DFT results

Calculations on W_Ti in tetragonal BaTiO3 (space group P4mm) with r²SCAN (remark: the perfect host is probably unstable at 0 K) yield a Bader charge of the W atom (defect charge +2) of 3.10 e. Calculations on W_Nb in ferroelectric LiNbO3 (space group R3c) with r²SCAN (remark: this charge state isn't settled) yield a Bader charge of the W atom (defect charge -1) of 2.87 e. With r²SCAN, we obtain for W on Al's site in wurtzite AlN (space group P63mc) (remark: this charge state isn't settled) a Bader charge of the W atom (defect charge 0) of 1.54 e. With r2SCAN+rVV10, we obtain for W_i in 2H-MoS2 (space group P63/mmc) a Bader charge of the W atom (defect charge +3) of 1.58 e and a Bader charge of the W atom (defect charge -2) of 1.11 e. Calculations on W on In's site in zinc-blende InP (space group F-43m) with r2SCAN+rVV10 yield a Bader charge of the W atom (defect charge +2) of 1.24 e and a Bader charge of the W atom (defect charge +1) of 1.17 e. With r²SCAN, we obtain for W_Zr in Pb2ZrTiO6 (space group R3m) a Bader charge of the W atom (defect charge +2) of 3.11 e and a Bader charge of the W atom (defect charge +1) of 2.85 e.